Calculated properties

Formula  Space group  Case  Functional  Lowest zone-center optical phonon frequency (negative if imaginary) [cm⁻¹]
copper zinc gallium telluride (CuZn₂GaTe₄)  I-42m, #121  (100) in-plane biaxial strain of -1.6%  HSE06  56.25